Calculated properties

With HSE06, we obtain for ordered In0.125Ga0.375Al0.5Sb [C2, no. 5] an energy of formation of -0.26 eV/atom. Calculations on CaMg2Cu4 (100) [I4/mcm, no. 140] (7.7 Å film) with EV93 (remark: doubtful) yield a density of states within about 0.2 eV of the Fermi level of 0.370 states/eV per atom. Calculations on RbNaS (100) [P4/nmm, no. 129] (9.3 Å film) with HSE06 yield a surface energy of 0.35 J/m2. Calculations on Mn2FeNi2 [C2/m] with r2SCAN (remark: doubtful: it includes the strain energy of another functional's geometry) yield an energy of mixing from Mn2Fe3 and Mn2Ni3 in the R-3m structure of -56.99 meV/atom. Calculations on a neutral Zr monovacancy in Sr2ScZrO6 [P21/c, no. 14] (40-atom cell, from the pure elements) with AM05 (remark: doubtful: it includes the strain energy of another functional's geometry) yield a defect formation energy of 16.97 eV. Calculations on a neutral Pt monovacancy (next to 4 Al and 8 Pt) in ZrPt6Al [P4/mmm, no. 123] (32-atom cell) with r2SCAN yield a mean outward shift of the defect site's first shell of neighbours of -0.051 Å and a largest shift of a host atom of 0.059 Å. Calculations on the (10-10) surface of Fe6Ge2P [P-62m] (21.8 Å film) with HSE06 yield a net moment of 1.68 μB/atom. With HISS, we obtain for ordered Ga0.6Al0.4P0.6Sb0.4 (100) [Imm2, no. 44] (4.0 Å film) an ionization energy of 6.12 eV. Calculations on a H atom occupying an O lattice site (site 1 of 3) in Sr3Fe2O7 [I4/mmm, no. 139] (1 in 28) with r2SCAN+rVV10 yield a density of states within about 0.4 eV of the Fermi level of 0.110 states/eV per atom, a net spin moment of the cell of 32.5 μB and a largest spin moment on one atom of 3.489 μB. With r2SCAN, we obtain for Ti3Te4 (110) [C2/m, no. 12] (3.6 Å film) a density of states within about 0.2 eV of the Fermi level of 1.546 states/eV per atom. Calculations on Ti2Ir2SiGe [P-6m2] with HSE06 (remark: doubtful: the cell and its end members may not have kept one structure) yield an energy of mixing from TiIrGe and TiIrSi in the P-6m2 structure of 5.939 meV/atom. Calculations on Zn substituting for Ga (site 3 of 5) in InGa5AlP7 [Imm2] (1 in 10) with TM yield a calculated widest gap near the Fermi level of 1.152 eV and a calculated gap between filled and empty levels of 0.000 eV. With PBEsol, we obtain for a N atom occupying an O lattice site (4-fold site) in Rb2Li2ThO4 [C2/m, no. 12] (1 in 16) a substitution energy of 5.35 eV. Calculations on the (100) surface of HfO2 [Pbcn] (9.8 Å film) with SevenNet-l3i5 (machine-learned potential) yield a surface energy of 1.70 J/m2. Calculations on Pd substituting for Ti in HfNb2TiO8 [Cmm2] (1 in 4) with r2SCAN yield a density of states within about 0.4 eV of the Fermi level of 0.247 states/eV per atom, a spin polarisation near the Fermi level of 55.69 %, a net spin moment of the cell of 3.999 μB and a largest spin moment on one atom of 0.649 μB. With r2SCAN+SOC, we obtain for ScAsTe (010) [Pnma, no. 62] (9.7 Å film) a calculated band gap of 0.00 eV.